| Crystal | Symmetry | Functional | G_H [GPa] | Modulus of elasticity (Hill average) [GPa] | c11 [GPa] | c12 [GPa] | c44 [GPa] | ν_VRH |
|---|---|---|---|---|---|---|---|---|
| CuSn2 | No. 225 | PET-OMat-S (machine-learned potential) | 16.26 | 45.06 | 104.3 | 46.29 | 10.81 | 0.386 |